formula  system  theory  remark  shortest O–Ti bond [Å]  max. O-Ti bond distance [Å]
bare, unpassivated (001) surface of the anatase polymorph of TiO$_{2}$  surface O atom (bonded to 2 Ti; level with the surface's top heavy atom; one of 9 alike)  r2SCAN+rVV10  the real surface's full reconstruction is left out  1.74  2.20
TiN(111) with a mixed O/OH termination (O:OH = 2:1) filling all sites of the next N layer  surface O atom (bonded to 3 Ti; 0.1 Å below the adsorbate-free surface's top heavy atom; one of 3 alike) beside reacted Sn(NMe2)4 (split into C6H20N3Sn (with H2 from the slab, with no bond to the surface) and C2H7N (with H from the slab, with no bond to the surface)), 1.08 nm⁻² coverage  r2SCAN+rVV10  an idealized termination; other products may be lower  1.98  2.00